DFT results

- Cd2ZnTe2Se in Cmc21: HSE06 with spin-orbit coupling HSE06 spin splitting at the conduction band minimum 0.000 meV, HSE06 k-linear spin-splitting coefficient at the CBM 0.04 eV Å, proportion of Rashba-type spin texture at the CB edge calculated with HSE06 0.00 %, valley splitting at the valence band maximum (HSE06) 0.000 meV, direct–fundamental bandgap difference ΔEg in HSE06 with SOC 0.00 eV